Computed values

a-SiO2 with a low mass density, one triplet O2 molecule, closest guest–host pair O···O at 3.19 Å, in one cell's bottleneck centred 3.19 Å from the nearest atom of the glass without the guest / r2SCAN+rVV10 (remark: not checked against measurements; the glass is a bond-switching model; the search can miss sites where the gas takes an electron or reacts; what the saddle joins is unconfirmed; the top is approximate, as no saddle converged) / activation energy for permeation, from the gas phase to the top of the easiest path through the glass: -0.16 eV / activation energy for diffusion, from the most stable site to the top of the easiest path through the glass: 0.11 eV / zero-point energy (ZPE) correction to the energy barrier for permeation: 0.01 eV
carbon-doped oxide (SiCOH) with two CH3 for every three Si (amorphous Si27C18O45H54 model), one Cl2 molecule, diffusion bottleneck in a single cell, its center 1.84 Å from the closest atom of the guest-free glass, closest contact d(Cl–H) = 2.53 Å / PBE0-D3(BJ) on r2SCAN+rVV10 geometries (remark: not checked against measurements; the glass is a bond-switching model; for the intact gas, which may also react with the glass; a lower path may be missing) / activation energy for permeation, from the gas phase to the top of the easiest path through the glass: 0.40 eV / activation energy for diffusion, from the most stable site to the top of the easiest path through the glass: 0.82 eV